[SevenNet-l3i5 (machine-learned potential)] Al2CoNi (P4/mmm): volume = 11.9 Å³ per atom
[WC] ordered In0.6Ga0.4Sb (I-4m2), +3% shear strain between [110] and [001]: theoretical band gap = 0.00 eV